compound & symmetry & observed & functional & compression modulus [GPa] \\
\hline
Ti$_3$WC$_4$ & P6$_3$/mmc & - & DFT-r2SCAN & 296 \\
ordered AlGe$_{0.75}$Si$_{0.25}$SbO$_6$ & Pmm2 & - & r2SCAN+rVV10 & 244 \\
FeNi$_2$ & I4/mmm & - & DFT-r2SCAN & 204 \\
Ti$_4$GaGe$_3$Sb$_3$Te & P4/nmm & - & DFT-r2SCAN & 102 \\
Ag$_{12}$Cd$_5$AlSn$_5$MoTe$_{12}$Se$_{12}$ & C2 & - & r2SCAN+rVV10 & 48 \\
CoPd & P-3m1 & - & DFT-r2SCAN & 187 \\
KSc$_4$As$_3$Te$_2$ & R$\bar{3}$m & - & DFT-r2SCAN & 60 \\
Zr$_2$TaC$_3$ & Immm & - & DFT-r2SCAN & 266 \\
TaS$_2$Cl$_2$ & C2/m & - & r2SCAN+D4 & 28 \\
Ta$_{33}$Ni$_7$Si$_8$ & I422 & - & DFT-r2SCAN & 223 \\
AlGeTe & P$\bar{3}$m1 & - & r2SCAN+rVV10 & 33 \\
NaYMgWO$_6$ & P2$_1$ & - & r2SCAN+U & 141 \\
Tb$_4$WGa$_{12}$ & Im$\bar{3}$m & - & DFT-r2SCAN & 89 \\
BaB$_2$O$_4$ & Pbcn & BaB2O4 (β, R3): bulk modulus = 60.6 GPa & DFT-r2SCAN & 66 \\
Sc$_{10}$Ru$_2$Sn$_5$ & Cm & - & DFT-r2SCAN & 77 \\
Pd$_6$Au$_3$In & R$\bar{3}$m & - & DFT-r2SCAN & 167 \\
CaMgBi & I4/mmm & - & r2SCAN+rVV10 & 43 \\
Zr$_5$Pb$_2$B$_8$ & P3m1 & - & DFT-r2SCAN & 166 \\
Ti4Al2C3 & P-3m1 & - & DFT-r2SCAN & 161 \\
W$_3$Ni$_4$Pd$_4$ & C2/m & - & DFT-r2SCAN & 250 \\
RhCu$_9$Al$_8$ & R$\bar{3}$m & - & DFT-r2SCAN & 134 \\
GaHfSe3 & R-3 & - & r2SCAN+rVV10 & 36 \\
Co$_3$Se$_4$ & P$\bar{3}$m1 & - & r2SCAN+rVV10 & 76 \\
KZnAs & P6$_3$/mmc & - & DFT-r2SCAN & 36 \\